VW2C2 (space group Immm) | r²SCAN | lowest optical phonon at the zone centre (negative if imaginary): 135.8 cm⁻¹